Calculated properties

HSE06 on r2SCAN geometries gives an O atom (bonded to 2 Ga; to 2 Ga and 1 Zn without the defect; 1.84 Å from the defect) at interstitial H (charge +1; as a hydroxyl; nearest metals In at 2.5 Å, In at 2.7 Å, Ga at 2.7 Å, Ga at 2.9 Å and In at 3.1 Å) in InGaZnO4 with an amorphous structure (remark: such values missed their lab check; a learned potential made the glass) a ¹⁷O NMR quadrupolar coupling parameter C_Q of -6.57 MHz.